First-principles data

Compound & Case & Method & Remark & Result \\
\hline
amorphous InGaZnO₄ surface model (OH coverage = 6.9 nm⁻²) & band of the Si-H stretch of SiH3 bonded to O (the highest in wavenumber of 3 such; one mode per cell) at the reacting site before the step O-SiH3* + H2O → O-SiH2(OH)* + H2 (earlier: SiH3(NiPr2) binds at O-H and loses NiPr2 as HNiPr2), slab model with a cell area of 1.2 nm² & r2SCAN+rVV10 & not checked against measurements; one small patch, and a learned potential made the glass & integrated IR absorption intensity per cell, polarised along the surface normal 35 km/mol \\
α-cristobalite SiO₂(101) with a single-silanol density of 4.9 nm⁻² & band of the Hf-Cl stretch of Cl bonded to Hf (2 modes per cell) at the reacting site after the step O-HfCl3* + H2Se → O-HfCl2(SeH)* + HCl (earlier: HfCl4 binds at O-H and loses Cl as HCl), slab model with a cell area of 1.6 nm² & HSE06-D3(BJ) & not checked against measurements; the product may have lower forms; less sure, as it couples to atoms that were held & integrated IR absorption intensity per cell, polarised along the surface normal 29 km/mol \\
H-terminated Si(110) (apart from the reaction site) & band of the umbrella of SiH3 bonded to Si (one mode per cell) at the reacting site after the step SiH3CH3(g) → SiH3* + CH3* (at two bonded surface atoms (bare Si and bare Si)), slab model with a cell area of 1.3 nm² & r2SCAN+rVV10 & not checked against measurements; the product may have lower forms & integrated IR absorption intensity per cell, polarised along the surface normal 95 km/mol \\
bare Ru(0001) & band of the antisymmetric deformation of CH3 bonded to three Ru (the lower in wavenumber of 2 such; one mode per cell) at the reacting site before the step Me* + H* → CH4 (earlier: CH4 dissociates at a bond to H), 1.0 nm² cell & rev-vdW-DF2 & not checked against measurements & integrated IR absorption intensity per cell, polarised along the surface normal 0.1 km/mol \\
(101̄0)-oriented β-Si₃N₄ with 4.5 NH₂ and 4.5 NH surface species per nm² & band of the wag of NH2 bonded to Si (mixed with the bend of NH bonded to Hf and Si; motion of the slab's own bonds; the lower in wavenumber of 2 such; one mode per cell) at the reacting site after the step N-H* + HfCl4 → N-HfCl3* + HCl, slab model with a cell area of 1.3 nm² & r2SCAN+rVV10 & not checked against measurements; the product may have lower forms & integrated IR absorption intensity per cell, polarised along the surface normal 11 km/mol \\
uncovered (110) face of molybdenum & band of the rock of CH3 bonded to Si (mixed with the rock of CH3 bonded to Mo and Si; the lower in wavenumber of 2 such; one mode per cell) at the reacting site before the step F* + SiMe3* → SiMe3F (earlier: SiMe3F dissociates at its bond to F), slab model with a cell area of 1.1 nm² & rev-vdW-DF2 & not checked against measurements & integrated IR absorption intensity per cell, polarised along the surface normal 0.5 km/mol \\
pristine Ge(100) in the p(2×2) asymmetric-dimer structure & band of the antisymmetric deformation of CH3 bonded to Si (mixed with the umbrella of CH3 bonded to N; 6 modes per cell) at the reacting site after the step SiMe3(NMe2) → SiMe3* + NMe2*, slab model with a cell area of 1.3 nm² & DFT (PBEsol) & not checked against measurements; the product may have lower forms; rough, from few k-points & in-plane infrared intensity Ix + Iy per cell 49 km/mol \\
amorphous HfO₂ surface model (OH coverage = 6.7 nm⁻²) & band of the O-H stretch of weakly hydrogen-bonded OH bonded to two Hf (the lower in wavenumber of 2 such; one mode per cell) at the reacting site before the step O-HfCl3* + H2O → O-HfCl2(OH)* + HCl (earlier: HfCl4 binds at O-H and loses Cl as HCl), slab model with a cell area of 1.2 nm² & DFT (PBEsol) & not checked against measurements; one small patch, and a learned potential made the glass; rough, from few k-points & in-plane infrared intensity Ix + Iy per cell 540 km/mol \\